Simulation summary

At the PBEsol level, Ba2SrCaS4 in P2/m, #10 shows an incompressibility of 51 GPa.

According to MACE-MPA-0 (machine-learned potential), MgAsP in Pna21, #33 has an incompressibility of 56 GPa.

According to r2SCAN, Ag3RhPt5 in Fmm2, #42 has an incompressibility of 196 GPa.

According to PBEsol, Pd5AuAl6 in P2/m, #10 has an incompressibility of 166 GPa.